1. VSi₅C₆ (P3m1): r2SCAN (remark: without LO-TO splitting) highest-frequency Γ mode without LO–TO splitting 916 cm-1
2. RbIn₄I₅ (I4/m), biaxially strained by +1.5% in the (001) plane: PBE0+SOC (remark: without LO-TO splitting) highest-frequency Γ mode without LO–TO splitting 100 cm-1